Calculated properties

- the gas-phase oxidative addition CoH(PF3)3 + H2 → CoH3(PF3)3: ωB97X-D3(BJ) cleaved H-H bond distance in the product 1.84 angstrom, bond order (Mayer) of the cleaved hydrogen–hydrogen bond in the reaction product 0.04, length of the new cobalt–hydrogen bond in the reaction product 1.46 angstrom, Mayer bond order of the new Co-H bond in the product 0.71, Hirshfeld (stockholder) charge of cobalt in the product -0.23 e